First-principles data

formula & theory & remark & result \\
\hline
crystalline Ti$_{3}$WC$_{4}$–amorphous ZrO$_{2}$ interface, interfacial oxygen 4.5 nm⁻² & r2SCAN & a learned potential made the glass & vacuum work function of the separated metal slab 5.089 eV \\
crystalline Zr$_{3}$MoC$_{4}$–amorphous HfSiO$_{4}$ interface & r2SCAN & a learned potential made the glass & vacuum work function of the separated metal slab 3.435 eV; unrelaxed work of adhesion 0.933 J/m2 \\
largely disordered CuHf–amorphous HfO$_{2}$ interface, interfacial oxygen 4.5 nm⁻² & r2SCAN & a learned potential made the glass & vacuum work function of the separated metal slab 4.139 eV \\
largely disordered Pb$_{3}$Be–amorphous ZrO$_{2}$ interface, interfacial oxygen 4.5 nm⁻² & r2SCAN & a learned potential made the glass & vacuum work function of the separated metal slab 4.754 eV \\
crystalline Ru–amorphous Al$_{2}$O$_{3}$ interface, interfacial oxygen 4.5 nm⁻² & r2SCAN & a learned potential made the glass & vacuum work function of the separated metal slab 5.707 eV; unrelaxed work of adhesion 1.559 J/m2 \\
crystalline W3ZrN4 on amorphous HfO2 with 2 O/nm² between them & r2SCAN & a learned potential made the glass & vacuum work function of the separated metal slab 5.522 eV; unrelaxed work of adhesion 2.126 J/m2 \\
crystalline W$_{3}$V–amorphous Al$_{2}$O$_{3}$ interface, interfacial oxygen 2 nm⁻² & r2SCAN & a learned potential made the glass & vacuum work function of the separated metal slab 4.849 eV; unrelaxed work of adhesion 1.812 J/m2 \\
crystalline MgTa–amorphous Al$_{2}$O$_{3}$ interface & r2SCAN & a learned potential made the glass & vacuum work function of the separated metal slab 3.597 eV; unrelaxed work of adhesion 2.534 J/m2 \\
largely disordered Lu$_{3}$Nb–amorphous Al$_{2}$O$_{3}$ interface, interfacial oxygen 7 nm⁻² & r2SCAN & a learned potential made the glass & vacuum work function of the separated metal slab 3.183 eV \\
PtRu–amorphous HfSiO$_{4}$ interface & r2SCAN & a learned potential made the glass & vacuum work function of the separated metal slab 4.999 eV; unrelaxed work of adhesion 0.891 J/m2 \\
crystalline HfTi on amorphous ZrO2 with 4.5 O/nm² between them & r2SCAN & a learned potential made the glass & vacuum work function of the separated metal slab 3.795 eV; unrelaxed work of adhesion 4.122 J/m2 \\
crystalline MoTa–amorphous Al$_{2}$O$_{3}$ interface, interfacial oxygen 4.5 nm⁻² & r2SCAN & a learned potential made the glass & vacuum work function of the separated metal slab 4.968 eV; unrelaxed work of adhesion 2.011 J/m2 \\